formula, space group, method, result
Na2CrSnBr6, P1, r2SCAN+U+rVV10, electron m* at 7° relative to the a axis 1.8 mₑ; electron effective mass along an axis tilted 23 degrees from [1−10] 16 mₑ
LaAsO3, P2_1/m, DFT (r2SCAN), effective electron mass at 23° to the a* axis 1.0 mₑ; electron effective mass along b 1.2 mₑ; electron mass 23° off the c-axis 2.0 mₑ
TaF5, Cc, r2SCAN+rVV10, electron effective mass along c 1.9 mₑ
K2TeClF5, P2_1/c, DFT (r2SCAN), electron effective mass along the a axis 1.3 mₑ; electron effective mass along b 3.0 mₑ; electron effective mass perpendicular to the ab plane 9.8 mₑ
Li3Mg5SnAs3, R3m, DFT (r2SCAN), in-plane (ab) electron effective mass 0.32 mₑ; electron effective mass along c 0.29 mₑ
Ruddlesden–Popper Li2SrTa2O7, Cmcm, DFT (r2SCAN), electron effective mass along c 0.32 mₑ; electron effective mass along b 0.34 mₑ
SnGe2S6, C2/c, r2SCAN+rVV10, effective electron mass at 7° to the a* axis 0.39 mₑ; electron effective mass along b 0.69 mₑ; electron mass 7° off the c-axis 0.92 mₑ
C11H12CoN2O4, P-1, r2SCAN+rVV10, electron m* at 5° relative to the a axis 8.5 mₑ; conduction-band effective mass 6° off the ac-plane normal 20 mₑ
WSF4, Pca2_1, r2SCAN+U+rVV10, electron effective mass along the a axis 12 mₑ; electron effective mass along c 14 mₑ; electron effective mass along b 18 mₑ
LuCu2ScO2Se2, P4mm, DFT (r2SCAN), in-plane (ab) electron effective mass 3.2 mₑ; electron effective mass along c 0.72 mₑ
AcUHfO6, P-31c, r2SCAN+U, in-plane (ab) electron effective mass 4.7 mₑ; electron effective mass along c 42 mₑ
Li2AgZnF6, P1, DFT (r2SCAN), electron m* at 7° relative to the a axis 11 mₑ
BiCd3GaO6, R3m, DFT (r2SCAN), in-plane (ab) electron effective mass 0.35 mₑ; electron effective mass along c 0.42 mₑ
Ba2Be2PuO6, R-3m, DFT (r2SCAN), in-plane (ab) electron effective mass 8.3 mₑ; electron effective mass along c 5.5 mₑ
Rb3KTl2Cl6, C2/m, r2SCAN+rVV10, electron m* at 6° relative to the a axis 0.58 mₑ; electron effective mass along b 0.59 mₑ; me* (6° from c*) 0.84 mₑ
BaZnSbH, P3m1, DFT (r2SCAN), in-plane (ab) electron effective mass 0.13 mₑ; electron effective mass along c 1.2 mₑ
Eu2BrClF2, P4mm, DFT (r2SCAN), in-plane (ab) electron effective mass 0.52 mₑ; electron effective mass along c 1.1 mₑ
FeH2Cl2, Cccm, r2SCAN+U+rVV10, electron effective mass along b 17 mₑ
LaBiSe3, Cmcm, r2SCAN+rVV10, electron effective mass along the a axis 0.38 mₑ; electron effective mass along b 0.68 mₑ; electron effective mass along c 2.9 mₑ
RaInIO6, P312, DFT (r2SCAN), in-plane (ab) electron effective mass 0.46 mₑ; electron effective mass along c 0.52 mₑ
Ge3AsP2, C2/m, r2SCAN+rVV10, me* (18° from c*) 0.26 mₑ; electron effective mass along b 0.40 mₑ; electron m* at 18° relative to the a axis 0.87 mₑ
Y2Te3 (yttrium(III) telluride), Fddd, r2SCAN+rVV10, electron effective mass along the a axis 0.34 mₑ; electron effective mass along c 0.35 mₑ; electron effective mass along b 0.35 mₑ
TlNBr, P2_1/c, r2SCAN+rVV10, electron mass 12° off the c-axis 0.85 mₑ; electron effective mass along b 0.97 mₑ; effective electron mass at 12° to the a* axis 2.9 mₑ
CsPu2Cl7, Cmmm, r2SCAN+rVV10, electron effective mass along b 3.4 mₑ; electron effective mass along the a axis 8.6 mₑ